Task: estimate the a learned potential result for amorphous Al49Si29Mg17Ti5 oxide.
Answer: density 2.683 g/cm³, number density 78.452 atoms/nm³ and mean coordination of the cations 4.324

Task: estimate the r²SCAN+rVV10 result for amorphous SiO$_{2}$-Y$_{2}$O$_{3}$ (molar ratio 85.1:14.9) (remark: a learned potential made the glass).
Answer: density 3.00 g/cm³

Task: estimate the r2SCAN meta-GGA result for W$_{65}$Si$_{29}$Al$_{6}$ glass (remark: a learned potential made the glass; some cells are partly ordered).
Answer: density 14.1 g/cm³

Q: What does r²SCAN+rVV10 give for amorphous SnO$_{2}$-Ga$_{2}$O$_{3}$-ZnO (molar ratio 80.2:7:12.8) (remark: a learned potential made the glass)?
A: The density is 6.34 g/cm³.

Task: estimate the r²SCAN+rVV10 result for amorphous Ge48Sb9Se31S12 (remark: a learned potential made the glass).
Answer: density 4.721 g/cm³, Young's modulus 35.198 GPa, mean coordination 3.090, mean bond length 2.484 Å and formation energy -0.086 eV/atom

Q: What does a learned potential give for amorphous Se$_{46}$Ge$_{39}$Si$_{15}$?
A: The density is 4.191 g/cm³, the number density is 36.654 atoms/nm³ and the mean coordination is 3.088.

Q: What does r²SCAN+rVV10 give for amorphous ZnO-Ga$_{2}$O$_{3}$-SnO$_{2}$-In$_{2}$O$_{3}$ (molar ratio 42.9:18.2:27.3:11.7) (remark: a learned potential made the glass)?
A: The density is 6.047 g/cm³, the Young's modulus is 105.789 GPa, the mean coordination of the cations is 4.951, the mean bond length is 2.021 Å and the formation energy is -1.775 eV/atom.

Q: What does r²SCAN+rVV10 give for amorphous HfO$_{2}$-Al$_{2}$O$_{3}$-La$_{2}$O$_{3}$-SiO$_{2}$ (molar ratio 77.9:13.4:2.9:5.8) (remark: a learned potential made the glass)?
A: The density is 7.645 g/cm³, the Young's modulus is 135.656 GPa, the mean coordination of the cations is 5.844, the mean bond length is 2.058 Å and the formation energy is -3.582 eV/atom.

Q: What does r²SCAN+rVV10 give for amorphous S$_{49}$Sb$_{26}$Se$_{13}$Ge$_{12}$ (remark: a learned potential made the glass)?
A: The density is 3.85 g/cm³.

Task: estimate the r²SCAN+rVV10 result for amorphous Al$_{2}$O$_{3}$-SiO$_{2}$ (molar ratio 35.1:64.9) (remark: a learned potential made the glass).
Answer: density 2.64 g/cm³

Q: What does r²SCAN+rVV10 give for amorphous ZrO$_{2}$-HfO$_{2}$-La$_{2}$O$_{3}$ (molar ratio 52.1:43.8:4.2) (remark: a learned potential made the glass)?
A: The density is 7.22 g/cm³.

Q: What does r²SCAN+rVV10 give for amorphous HfO$_{2}$-ZrO$_{2}$-La$_{2}$O$_{3}$-TiO$_{2}$ (molar ratio 34.6:32.4:11.7:21.2) (remark: a learned potential made the glass)?
A: The density is 6.64 g/cm³.

Q: What does r²SCAN+rVV10 give for amorphous Ge34Te53Se13 (remark: a learned potential made the glass)?
A: The density is 5.24 g/cm³.

Q: What does r²SCAN+rVV10 give for amorphous Al$_{2}$O$_{3}$-SiO$_{2}$-TiO$_{2}$-BaO (molar ratio 29:45.2:16.8:9) (remark: a learned potential made the glass)?
A: The density is 3.06 g/cm³.

Task: estimate the r²SCAN+rVV10 result for amorphous Ta$_{2}$O$_{5}$-TiO$_{2}$-Nb$_{2}$O$_{5}$-TeO$_{2}$ (molar ratio 36.9:29.8:5:28.4) (remark: a learned potential made the glass).
Answer: density 6.38 g/cm³

Q: What does r²SCAN+rVV10 give for amorphous Al$_{0.54}$Lu$_{0.46}$O$_{1.11}$N$_{0.26}$ (remark: a learned potential made the glass)?
A: The density is 6.377 g/cm³, the Young's modulus is 138.063 GPa, the mean coordination of the cations is 5.031, the mean bond length is 2.059 Å and the formation energy is -3.060 eV/atom.

Q: What does r2SCAN meta-GGA give for Fe$_{69}$B$_{26}$Ta$_{5}$ glass (remark: a learned potential made the glass)?
A: The density is 8.054 g/cm³, the mean coordination is 12.035, the mean bond length is 2.461 Å and the formation energy is -0.017 eV/atom.

Q: What does r2SCAN meta-GGA give for Co$_{76}$P$_{24}$ glass (remark: a learned potential made the glass)?
A: The density is 7.982 g/cm³, the mean coordination is 11.83, the mean bond length is 2.474 Å and the formation energy is -0.152 eV/atom.

Task: estimate the r2SCAN meta-GGA result for Fe$_{62}$Co$_{27}$Ta$_{11}$ glass (remark: a learned potential made the glass).
Answer: density 9.461 g/cm³, mean coordination 12.685, mean bond length 2.611 Å and formation energy 0.083 eV/atom

Task: estimate the r²SCAN+rVV10 result for amorphous Si55Ge45 oxide (remark: a learned potential made the glass).
Answer: density 2.826 g/cm³, Young's modulus 54.773 GPa, mean coordination of the cations 4.000, mean bond length 1.677 Å and formation energy -2.408 eV/atom

Task: estimate the a learned potential result for non-crystalline Si0.94Ti0.06O1.15N0.567.
Answer: density 2.630 g/cm³, number density 77.365 atoms/nm³ and mean coordination of the cations 4.023

Q: What does r²SCAN+rVV10 give for amorphous As$_{30}$Te$_{26}$Ge$_{24}$Se$_{20}$ (remark: a learned potential made the glass)?
A: The density is 4.92 g/cm³.

Task: estimate the a learned potential result for amorphous Si$_{0.62}$Al$_{0.26}$Y$_{0.12}$O$_{1.68}$N$_{0.09}$.
Answer: density 2.763 g/cm³, number density 72.856 atoms/nm³ and mean coordination of the cations 4.348

Q: What does r²SCAN+rVV10 give for amorphous S$_{50}$Sb$_{27}$Se$_{18}$Ge$_{5}$ (remark: a learned potential made the glass)?
A: The density is 4.00 g/cm³.